DFT results

regular Si-O bond near the interface of HfO2/SiO2 on Si0.75Ge0.25(001) strained to Si, 0.5 Å into the amorphous SiO2 from interface 1, the upper (001) face of Si0.75Ge0.25 against SiO2, total charge 0, reaction: Si-O + NH3 → Si-NH2 + H-O by HSE06 (remark: one path at one site in one model; may include a change elsewhere in the stack; the products have a lower arrangement; not checked against measurements) -> energy of the final state relative to the neutral site alone and NH3 in the gas 0.79 eV